DFT results

DFT-PBEsol predicts that neutral antisite Li on the Ag sublattice (site 1 of 2) in rhombohedral LiAg2BiCl6 [No. 146] (simulation box of 30 atoms) has a calculated largest spacing between adjacent energy levels near the Fermi level of 2.790 eV and a calculated highest occupied to lowest unoccupied eigenvalue gap of 2.790 eV. r²SCAN-L gives monoclinic CdZnTe2 [No. 5] a calculated largest spacing between adjacent energy levels near the Fermi level of 1.229 eV and a calculated highest occupied to lowest unoccupied eigenvalue gap of 1.229 eV.